Calculated properties

1. fluorinated monoclinic HfO2(-111) surface (18.3 F/nm²), Cl atom (bonded to Al; one of 2 alike) of intact adsorbed AlCl3, adsorbed at an areal density of 0.76/nm²: PBEsol ΔSCF on r2SCAN+rVV10 geometries (remark: not checked against measurements; the surface is metastable, as it has a lower form; a bond of the surface opens) Cl 2p3/2 core-electron binding energy shift (ΔCEBE) relative to Cl bound to Al in an isolated AlCl3 molecule -0.77 eV
2. amorphous In-Zn oxide (In:Zn = 1:5), Zn atom (bonded to 4 O; 3.64 Å from the defect) at interstitial H (charge -1; as a hydroxyl; nearest metals Zn at 2.4 Å, Zn at 2.4 Å, Zn at 2.6 Å, Zn at 2.8 Å and In at 2.9 Å): r²SCAN (remark: such values missed their lab check; a learned potential made the glass; it may ionize in a larger cell; metals trap two of the electrons, and in HSE06 such forms are almost never as stable as charge +1) C_Q(⁶⁷Zn) -15.4 MHz, EFG asymmetry parameter η 0.78
3. surface-hydroxylated (0001) α-Al2O3 (areal density of bridging OH = 15.3 nm⁻²), Ni atom (in C5H5Ni; bonded to 5 C, and to 3 O of the surface) of the adsorbed product of the step O-H* + NiCp2 → O-Ni(C5H5)* + CpH, adsorbed at an areal density of 0.73/nm²: HSE06 ΔSCF on r2SCAN+rVV10 geometries (remark: not checked against measurements; the product may have lower forms; about the mean of a spin-split line; functionals disagree widely; less sure for a transition metal in a compound) Ni 2p3/2 BE shift from Ni with 4 bonded C neighbors in Ni(CO)4 vapor -2.57 eV
4. clean Ag(111), ordered monolayer of the phosphonic acid C4H11O3P (R-PO(OH)2 → RPO3* + H2, R = butyl): r2SCAN+rVV10 on rev-vdW-DF2 geometries (remark: not checked against measurements; a small difference, which magnifies errors) grafting energy per additional molecule between grafting densities of 3.47 and 3.97 nm⁻² (negative = favourable) 1.0 eV, grafting energy per additional molecule between grafting densities of 3.97 and 4.63 nm⁻² (negative = favourable) 0.5 eV